Simulation summary

* α-quartz silicon(IV) oxide, pair made of a carbon dopant on an oxygen site and an arsenic dopant on a silicon site (CO–AsSi), charge 0, spin 1/2, about C1 symmetry, nucleus: O with 2 Si at 1.60 to 1.61 Å, 2.87 Å from the atom with the most spin: HSE06 hybrid DFT ¹⁷O principal hyperfine coupling constant (smallest in magnitude) -0.67 MHz, ¹⁷O HFC principal value Aii (second largest in magnitude) -0.72 MHz, ¹⁷O HFC principal value Aii (greatest in magnitude) -10.6 MHz, core-polarization contribution to the ¹⁷O isotropic hyperfine coupling constant 2.48 MHz